According to r²SCAN, Ce on Al's site in InAl7N8 in Cm (an ordered alloy, on the 2a site with 4 N neighbours at a mean 1.91 Å) has a Bader charge of the Ce atom (defect charge +1) of 2.04 e and a Bader charge of the Ce atom (defect charge 0) of 1.79 e.